{"compound": "WSiGe", "space_group": "P3_212, No. 153", "method": "BEEF-vdW", "ΔEf [eV atom⁻¹]": 0.02}